Calculated properties

V_O near the a-Al2O3/a-InGaZn4O7 interface, mixed In/Zn coordination (2 In, 2 Zn), 1.4 Å inside a-InGaZn4O7 from interface 2, EF at the top of the a-InGaZn4O7 valence band, μ set by molecular O2
functional: r²SCAN
remark: one site in one model; not converged with the cell's size; a lower structure may be missing; not checked against measurements
E_f (q = +2): 1.39 eV

WF(ads) on W(110)
functional: r²SCAN+rVV10//rev-vdW-DF2
remark: the same calculation in rev-vdW-DF2 missed its lab check
formation energy referenced to solid W and gas-phase HF and H2: -0.63 eV

H2O/2OH defect from one additional water molecule in amorphous In-Ga-Zn-O (cation composition 1:3:6), mean over sites beside voids, Fermi level at the conduction band minimum, against water vapour
functional: HISS
remark: a learned potential made the glass; not checked against measurements, and a related check on crystals missed; without dispersion
formation energy (charge 0, as two hydroxyls): -1.16 eV
formation energy (charge 0, as a whole molecule): -0.65 eV

HCO(ads) on F-precovered Mo(110) with an F areal density of 7.1 × 10^14 cm⁻², slab cell with a surface area of 1.12 nm²
functional: rev-vdW-DF2
remark: this method missed its lab check on clean surfaces; the layer rearranges into a higher form than its reference, and a lower one may exist
formation energy relative to CH4(g), H2O(g) and H2(g): 0.67 eV
ΔE_ads relative to the clean surface (positive = weaker adsorption): 0.48 eV

atomic O adsorbed on Ru(10-15) precovered with 5.9 O per nm², 1.69 nm² cell
functional: optB88-vdW//rev-vdW-DF2
remark: the same calculation in rev-vdW-DF2 missed its lab check on clean surfaces; the search may have missed a lower arrangement of the layer
formation energy referenced to gas-phase H2O and H2: -0.06 eV

CHC/Mo3Si(110) (Si-terminated)
functional: rev-vdW-DF2
remark: this method missed its lab check
formation energy referenced to gas-phase CH4 and H2: 2.81 eV

fluorine substituting for oxygen in amorphous indium gallium zinc oxide (In:Ga:Zn = 2:1:3), in place of an O atom that was bonded to Zn at 1.98 and 2.02 Å and In at 2.07 and 2.23 Å, Fermi level at the bottom of the conduction band, with 1/2 F2 and 1/2 O2 as references
functional: HSE
remark: a learned potential made the glass; not checked against measurements; one site in one model
E_f (q = +1): -0.77 eV

nitrogen substituting for oxygen in amorphous indium gallium zinc oxide (In:Ga:Zn = 1:1:4), threefold O site in the pristine host with Ga at 1.82 Å and Zn at 1.90 and 1.94 Å, EF = EC, ½N2 and ½O2 as references
functional: HISS
remark: a learned potential made the glass; not checked against measurements, and a related check on crystals missed; a single hole may be bound too weakly; one site in one model
E_f (q = 0): 4.56 eV

cyclo[CH(Si)CHCHCHCH] adsorbed on Si-terminated hexagonal MoSi2(10-11)
functional: RPBE//rev-vdW-DF2
remark: the same calculation in rev-vdW-DF2 missed its lab check
formation energy relative to SiH4(g), CH4(g) and H2(g): 5.82 eV

CH3CH2CHC adsorbate on Ru/Si-terminated RuSi(110) in the CsCl structure
functional: rev-vdW-DF2
remark: this method missed its lab check
formation energy referenced to gas-phase CH4 and H2: 3.17 eV

an O vacancy near the interface of SiO2 on Si0.5Ge0.5(001) strained to Si, 0.3 Å into the Si0.5Ge0.5 from interface 1, at a site bonded to 2 Si, Fermi level at the VBM of Si0.5Ge0.5, against O2 molecules
functional: HSE
remark: one site in one model; not checked against measurements
E_f (q = 0): 5.01 eV

Cl_i defect in amorphous In-Ga-Zn oxide, cation ratio In:Ga:Zn = 3:2:1, EF = E_CBM, with respect to ½Cl2, site geometry at charge -1: chloride ion, d(Cl–Zn) = 2.29 Å, d(Cl–Ga) = 2.57 Å
functional: r²SCAN
remark: a learned potential made the glass; not checked against measurements; one site in one model
E_f (q = -1): 0.06 eV

AlH(Me-amd) adsorbed on Co(0001), Me-amd: N,N'-dimethylacetamidinate
functional: rev-vdW-DF2
remark: this method missed its lab check
formation energy w.r.t. Al(s) + CH4(g) + NH3(g) + H2(g): 1.58 eV

Co(CH2CHCH2)(CO) adsorbed on Co/Si-terminated CoSi2(110)
functional: rev-vdW-DF2
remark: this method missed its lab check
formation energy w.r.t. Co(s) + CH4(g) + H2O(g) + H2(g): 3.47 eV

CCCC adsorbed on the Al-terminated θ-CuAl2(001) surface
functional: r²SCAN+rVV10//rev-vdW-DF2
remark: the same calculation in rev-vdW-DF2 missed its lab check
formation energy referenced to gas-phase CH4 and H2: 7.95 eV

Ru(acac)2(CO) adsorbed on Al-terminated RuAl(100), acac: acetylacetonate
functional: rev-vdW-DF2
remark: this method missed its lab check; some starts fell apart, so it may be short-lived
formation energy w.r.t. Ru(s) + CH4(g) + H2O(g) + H2(g): 7.46 eV